DFT results

Crystal & Symmetry & System & Theory & Remark & Result \\
\hline
rhombohedral ordered PbZr$_{0.5}$Ti$_{0.5}$O$_3$ & R3m & erbium substituting for titanium (ErTi) & HSE06 & this charge state isn't settled & shortest Er–O bond length, q = 0 2.15 angstrom; Er off-site displacement, q = 0 0.09 angstrom; shortest Er–O bond length, q = -1 2.14 angstrom; Er off-site displacement, q = -1 0.03 angstrom \\
rhombohedral BTO & - & erbium substituting for barium (ErBa) & HSE06 & - & shortest Er–O bond length, q = +1 2.24 angstrom; Er off-site displacement, q = +1 0.52 angstrom; shortest Er–O bond length, q = 0 2.27 angstrom; Er off-site displacement, q = 0 0.56 angstrom \\